r²SCAN+rVV10 gives C16H12ClNO3 [P-1] a hole mass mh at 8° off the b-axis of 8.7 mₑ. r²SCAN+rVV10 gives Tl3LaTm2Se6 [C2/m] a mh* (⊥ ab plane) of 0.18 mₑ, an effective mass of holes in the b direction of 0.48 mₑ and a mh* (∥ a) of 0.48 mₑ.